## cubic TiSrO₃ in #221, W atom occupying a Ti lattice site, with the pure elements as reservoirs
r²SCAN with HSE06 band edges results
remark: not checked against measurements
formation energy with the Fermi level at midgap: 0.92 eV
favored charge state for the Fermi level at the gap center: 2 e

## gas-phase electron-impact dissociative ionization MoO₂HCl + e⁻ → Mo(O)HCl⁺ (rearranged) + O + 2e⁻
r²SCAN-D4//ωB97X-D3(BJ) results
remark: not checked against measurements
thermochemical reaction threshold ΔE(0 K): 15.09 eV

## amorphous In-Ga-Zn-O (In:Ga:Zn = 4:2:3), In atom (bonded to 5 O; 2.88 Å from the defect) at an O vacancy holding one H (charge -1; as H on metal; the missing O was bonded to 1 In, 1 Ga and 1 Zn; nearest metals Ga at 1.4 Å, In at 1.8 Å, Zn at 2.2 Å, In at 3.2 Å and Zn at 3.3 Å)
LAK on r²SCAN geometries results
remark: such values missed their lab check, which had only other elements; a learned potential made the glass; it may ionize in a larger cell; metals trap two of the electrons, and in HSE06 such forms are almost never as stable as charge +1
¹¹⁵In C_Q: -110 MHz

## SiMe4 adsorbed on fluorinated α-Al2O3(0001), with 15.3 bridging F per nm², coverage 0.73 per nm², intact
ωB97M-V//r²SCAN+rVV10 results
remark: not checked against measurements
binding energy to the surface (negative if bound): -0.31 eV

## SiH₄ on the bare palladium (111) surface, coverage 0.95 per nm², reacted: split into SiH (on Pd) and 3 × H (on Pd), 3 Si-H bonds opened
vdW-DF2 results
remark: the same calculation in r2SCAN+rVV10 missed its lab check
energy of reactive adsorption from the gas phase, negative for exothermic adsorption: -1.73 eV

## clean (100) surface of TiN, N atom (in C9H24HfN3; bonded to 2 C and Hf) of the adsorbed product of the step Hf(NEtMe)4 → Hf(NEtMe)3* + NEtMe*, coverage 0.86 per nm²
r²SCAN on r²SCAN+rVV10 geometries results
remark: the product may have lower forms; the hole is probably overscreened in this small cell
final-state partial charge on N from Bader analysis, including the charge of the core hole: -1.21 e
increase in the adsorbate's Bader electron population with the core hole (an overestimate of the charge transfer): 0.67

## bare W(100) surface, one impact of a neutral 15 eV He atom, incident along the normal, on a line that passes 1.18 Å from W at the top and 1.79 Å from W at the top, slab at 0 K, depths below the host's highest atom, negative above it
r²SCAN molecular dynamics results
remark: one trajectory, not a mean
kinetic energy (KE) of the substrate atoms at a simulation time of 13.7 fs: 0.18 eV
kinetic energy (KE) of the substrate atoms at a simulation time of 17.1 fs: 0.34 eV
kinetic energy (KE) of the substrate atoms at a simulation time of 27.6 fs: 0.99 eV
kinetic energy (KE) of the substrate atoms at a simulation time of 36.9 fs: 0.99 eV
kinetic energy (KE) of the substrate atoms at a simulation time of 42.3 fs: 0.90 eV
kinetic energy (KE) of the substrate atoms at a simulation time of 49.9 fs: 0.71 eV

## amorphous InGaZnO4 of low density (5.24 g/cm³), O atom (bonded to 1 In and 3 Zn at 1.88 to 2.20 Å), defect-free, quenched sample 3
HSE06 on r²SCAN geometries results
remark: such values missed their lab check; a learned potential made the glass
C_Q(¹⁷O): -2.75 MHz

## α-cristobalite SiO2(101) with 4.9 single silanols per nm², reaction O-AlEt2* + H2O → O-AlEt(OH)* + C2H6 (co-reactant's ligand exchange; following O-H* + AlEt3 → O-AlEt2* + C2H6; the grafted Al is bonded to one O and one OH of the surface), 1.63 nm² cell
transition-state theory on ωB97M-V//r²SCAN+rVV10 with a CCSD(T) cluster correction results
remark: r2SCAN+rVV10 missed its lab check on barriers
log10 of the rate coefficient in s⁻¹ for crossing the barrier out of the adsorbed state at 400 °C: 5.9

## amorphous In-Ga-Zn-O (In:Ga:Zn = 3:1:1), O atom (of a hydroxyl; neighbours In at 2.23 Å (which has 6 O), In at 2.31 Å (6 O), In at 2.32 Å (7 O); H at 0.981 Å; 0.98 Å from the defect) at interstitial H (charge -1; as a hydroxyl; nearest metals In at 2.5 Å, In at 2.6 Å, In at 2.7 Å, Zn at 2.8 Å and In at 2.8 Å)
r²SCAN ΔSCF results
remark: a learned potential made the glass; metals trap two of the electrons, and in HSE06 such forms are almost never as stable as charge +1; includes a lasting rearrangement of the glass; without the cell's charged background, about 0.2 eV higher per unit of positive charge
ΔE_B(O 1s) with respect to the pristine-film O average: 1.17 eV

## (0001) surface of β-Si₃N₄ with 6.0 NH₂ nm⁻² and 6.0 NH nm⁻², etch step (*N)2(*NH)SiF + COF2(g) → (*N)2SiF2 + *NH(COF) (COF2 breaking the Si-N back bond (to *NH)), 1.50 nm² cell
r²SCAN+rVV10 results
equilibrium length of the newly formed Si-F bond in the optimized product structure: 1.64 Å
equilibrium length of the newly formed N-C bond in the optimized product structure: 1.34 Å

## amorphous In-Ga-Zn-O (In:Ga:Zn = 2:1:1), O atom (neighbours Ga at 1.80 Å (which has 4 O), Ga at 1.81 Å (4 O), In at 2.60 Å (6 O)), defect-free, quenched sample 2
LAK ΔSCF on r²SCAN geometries results
remark: not checked against measurements; a learned potential made the glass
ΔE_B(O 1s) with respect to the pristine-film O average: 0.13 eV

## SiH₃N(CH₃)₂ adsorbed on Ni-terminated δ-Ni₂Si(100) (axes b < a < c)
rev-vdW-DF2 results
remark: some starts fell apart, so it may be short-lived
d_min(N–Ni), adsorbate N to surface Ni: 2.08 Å
d_min(Si–Ni), adsorbate Si to surface Ni: 2.21 Å
nearest-neighbour distance from adsorbate Si to surface Si: 2.91 Å
d_min(H–Ni), adsorbate H to surface Ni: 1.55 Å
length of the C–N bond in the adsorbed state: 1.49 Å
length of the N–Si bond in the adsorbed state: 1.86 Å

## loss of one Cl atom from adsorbed SiCl₃ to the Co/Si-terminated CoSi(100) surface, leaving SiCl₂* and Cl*
rev-vdW-DF2 results
breaking Cl-Si bond distance at the TS: 2.69 Å
ν‡ (magnitude of the imaginary frequency, fixed slab): 86 1/cm
net atomic Bader charges summed over the adsorbate in the transition state: -0.39 e
ZPE correction to the forward barrier: -0.01 eV

## gas-phase EI fragmentation PbOF₂ + e⁻ → [PbF₂]⁺ + O + 2e⁻
B2GP-PLYP-D3(BJ)//ωB97X-D3(BJ) results
remark: not checked against measurements
thermochemical reaction threshold ΔE(0 K): 11.96 eV

## a-Al₃Hf, melt-quenched
DFT-PBEsol results
remark: a learned potential made the glass
typical distance from Hf to the nearest atom of the same element: 3.16 Å
representative nearest-Al distance for Hf atoms: 2.79 Å
typical distance from Al to the nearest atom of the same element: 2.62 Å